an adatom of Ga on free-standing monolayer GaS / r2SCAN+rVV10 (remark: not checked against measurements) / E^f[X^0] with μ_Ga fixed at bulk elemental Ga 2.24 eV / E^f(q = 0) at the Ga-rich limit 2.24 eV / E^f(q = 0) at the S-rich limit 3.71 eV
gas-phase DEA channel TaCl₄(OH) + e⁻ → TaCl₄⁻ + OH / B2GP-PLYP-D3(BJ)//ωB97X-D3(BJ) (remark: not checked against measurements; a ground state's spin is unsure) / thermochemical reaction threshold ΔE(0 K) 2.69 eV
the first transition state in the aqueous cleavage of the Si-N bond of Si(NH2)3-NH2 (a cluster model of silicon nitride) by HF with acetic acid, 3 further explicit waters, etchant at 1 mol/L, its parts already together, associative path; at this point: Si-F forms / B3LYP-D4/C-PCM / Si(central)–N(leaving) bond length 1.866 Å / absolute value of the imaginary frequency 136 cm⁻¹ / length of the partially formed Si-F bond 2.224 Å / entering group–reaction centre–leaving group angle 76 degrees
bare Ru(0001) slab, C atom (in C2H6N; bonded to 3 H and N; one of 2 alike) of reacted Ta(NMe2)5 (split into C8H24N4Ta (on Ru) and C2H6N (on Ru)), coverage 0.99 per nm² / RPBE ΔSCF on r2SCAN+rVV10 geometries (remark: its lab check passed, but had no case like this; other products may be lower) / Fermi-referenced C 1s XPS binding energy calibrated to a single measured peak 285.31 eV
gaseous SnH2F2⁺, doublet, cation of: difluorodihydridotin / ωB97X-D3(BJ) / shortest center-to-ligand Sn-H distance 1.669 Å / maximum Sn–H distance (central atom to ligand) 2.273 Å / Sn(center)–F(ligand) distance 1.855 Å / angle F-Sn-F 108 degrees / smallest F–Sn–H valence angle 88 degrees / largest ∠F–Sn–H 125 degrees
reaction H2* → 2 H* on Si-terminated CoSi2(111) precovered with 2.0 Co(Cp) per nm², 1.49 nm² cell / rev-vdW-DF2 (remark: this method missed its lab check on clean surfaces' barriers; the clean surface was searched harder than the layer; the clean surface's cell may differ in width; the clean surface's value is doubtful; it binds differently on the clean surface) / change in apparent activation energy relative to the clean surface, both measured from the gas phase 0.39 eV
CH₂CHCO(a) → CHCHCO(a) + H(a) on the Co(0001) facet / RPBE//rev-vdW-DF2 / reaction barrier measured from the adsorbed reactant 0.49 eV
m-hafnium oxide, nitrogen–sulfur complex (N_O–S_O), charge +1, on the O site with 3 Hf at 2.04 to 2.14 Å, atom: N with 1 S at 1.72 Å and 3 Hf at 2.11 to 2.22 Å, part of the defect / HSE06 ΔSCF on r2SCAN geometries (remark: such values missed their lab check) / N 1s core-level shift with respect to N_O in the -1 charge state 1.98 eV
diamond cubic Si (Fd-3m), In on Si's site next to interstitial C, charge 0, spin 1/2, about Cs symmetry, nucleus: Si with 4 Si at 2.32 to 2.36 Å, 3.36 Å from the atom with the most spin, mean of 2 alike / r2SCAN on HSE06 geometries (remark: sensitive to the k-mesh) / Voronoi atomic spin population ρ 0.043 electrons
zinc-blende GaP (F-43m), O on P's site, net spin 0 μB at charge +1 and 1 μB at charge 0 / DD-r2SCAN (remark: this level is far from its measurements) / mass-weighted displacement ΔQ between charge states +1 and 0 3.60 amu^½ Å / maximum ionic displacement between the +1 and 0 charge states 0.40 Å
gas-phase dissociative electron attachment e⁻ + GaH2Ph → GaH2 + Ph⁻ / B2GP-PLYP-D3(BJ)//ωB97X-D3(BJ) (remark: not checked against measurements) / thermochemical reaction threshold ΔE(0 K) 2.75 eV
epitaxial Cu strained to the in-plane lattice of Al(110), 1 monolayer / r2SCAN+rVV10 / electron work function 4.56 eV / nearest-neighbour distance between first-layer atoms and substrate Al atoms 2.40 Å / magnitude of the topmost atomic layer's Hirshfeld magnetic moment per atom (spin only) 0.00 Bohr magnetons / εd − EF (top layer) -3.22 eV
α-silicon nitride (P31c), cadmium-on-silicon substitution, on the 6c site with 4 N neighbours at a mean 1.73 Å / r2SCAN with HSE06 band edges + a polaron self-interaction correction (remark: a charge may not be stable) / ZPL of the conduction-band-to-defect transition (initial charge state -1) 4.28 eV / lattice relaxation energy for electron capture by the -1 charge state 0.75 eV / mean phonon energy ħω for electron capture at q = -1 95 meV / lower bound to the Huang-Rhys S factor for electron capture at a centre in charge state -1 7.8 / classical activation energy for non-radiative electron capture by a centre of charge -1 4.17 eV / spectral width of the emission at T = 300 K (e⁻ capture, initial q = -1) 0.64 eV
SiH₃Cl* → SiH₂Cl* + H* step on the Si-terminated IrSi(011) slab (axes b < a < c) / optB88-vdW//rev-vdW-DF2 (remark: not checked against measurements) / reaction energy with each species adsorbed separately -1.39 eV
CH₂CH(ads) → CH₂(ads) + CH(ads) on Rh(211) / harmonic transition-state theory on rev-vdW-DF2 (remark: this method missed its lab check on barriers) / lg(k_fwd/s⁻¹) at 200 °C 2.9 / lg(k_fwd/s⁻¹) at 300 °C 4.6 / lg(k_fwd/s⁻¹) at 400 °C 5.8 / lg(k_rev/s⁻¹) at 300 °C, site-normalised, unit coverages 1.5
cyclo[CH(SiH₂)CHCHCHCH]* → cyclo[CH(SiH)CHCHCHCH]* + H* on Ru/Si-terminated CsCl-type RuSi(110) / RPBE//rev-vdW-DF2 (remark: not checked against measurements) / reaction energy with each species adsorbed separately 0.19 eV
outward diffusion of H at the Al/Ir-terminated IrAl(110) surface, the most weakly bound atom of an adsorbed layer of 9.8 H atoms/nm² (5 per cell), with the others left on the surface, from its most stable site 2.15 to 4.3 Å deep to that up to 2.15 Å deep, no tunneling / BEEF-vdW + harmonic transition-state theory on rescaled rev-vdW-DF2 geometries and vibrations (remark: not checked against measurements) / log₁₀ rate constant (s⁻¹) at 200 °C 10.6 / log₁₀ rate constant (s⁻¹) at 300 °C 11.1 / log₁₀ rate constant (s⁻¹) at 400 °C 11.4
gas-phase reaction GaEt3 + HF → GaEt2F + C2H6 / CCSD(T)//PBE0-D3(BJ) / enthalpy of reaction at 298 K -122.7 kJ/mol
aqueous cleavage of the B-O bond of [B(OH)F2-OSiH3]⁻ (a cluster model of borosilicate glass) by water, 3 further explicit waters, in pure water, an alternative to the lowest path found, dissociative path / ωB97M-V/C-PCM//B3LYP-D4 (remark: this method missed its lab check; rough, as a constrained structure stands in for a saddle) / activation free energy at 25 °C (largest rise from the reactants or any earlier minimum) 109.8 kJ/mol
free pair of neutral silicon and selenium atoms, lowest electronic state found / scalar-relativistic r2SCAN / HOMO energy at 0.2 Å -3.99 eV / HOMO energy at 0.25 Å -3.31 eV / HOMO energy at 0.3 Å -2.98 eV / HOMO energy at 0.35 Å -3.70 eV / HOMO energy at 0.4 Å -3.58 eV / HOMO energy at 0.45 Å -2.90 eV
monoclinic (P21/c) ZrO2 with Mg on 9.38% of the cation sites and compensating vacancies on 4.69% of the O sites, stress-free, one quasi-random Zr29Mg3O61 cell / r2SCAN+rVV10 (remark: not checked against measurements) / Hill average of the bulk modulus, KH 180 GPa / G_VRH 83 GPa
regular Al-O bond near the interface of Al2O3 on As-terminated In0.5Ga0.5As(001), 1.0 Å into the amorphous Al2O3 from interface 1, the upper As-terminated (001) face of In0.5Ga0.5As against Al2O3, total charge 0, reaction: Al-O + HF → Al-F + H-O / r²SCAN (remark: one path at one site in one model; the bonds that change differ from those named; only H's modes are counted, with one too many at the saddle; not checked against measurements) / zero-point energy of the transition state minus that of the reactant state, with hydrogen -0.068 eV / change in forward barrier height due to zero-point energy, deuterated -0.048 eV / zero-point shift of the backward barrier, protium -0.109 eV / zero-point contribution to the barrier of the back reaction with deuterium -0.077 eV / zero-point energy contribution to ΔE of reaction, with hydrogen 0.041 eV / reaction-energy shift from zero-point motion for ²H 0.029 eV
zinc-blende GaAs (F-43m), Se on As's site, charge +1, no free-carrier scattering, 1e20 defects/cm³ / r2SCAN + T-matrix and Boltzmann transport (remark: this method missed its lab check on dopants that give free carriers; the defect's scattering is probably a little low) / phonon thermal conductivity at 200 K 59.3 W m⁻¹ K⁻¹ / phonon thermal conductivity at 400 K 28.0 W m⁻¹ K⁻¹ / phonon thermal conductivity at 600 K 17.9 W m⁻¹ K⁻¹
the rock-salt TiC(001) / bcc W(110) junction, listed from the bottom up, matched at 5:7 surface cells, strained by up to 1.8%, each crystal's close-packed rows turned from the last one's by 9° / LAK + Landauer transport (remark: the same calculation in r2SCAN missed its lab check on sharp joins of pure metals; an idealized interface) / RA product 7.93 fΩ m² / average electron backscattering probability at the interface for incidence from the lower TiC 67.7 % / mean probability of electron backscattering into the upper W for incidence from that side 86.7 % / G/A (Landauer) 0.09738 ×10¹⁵ S/m²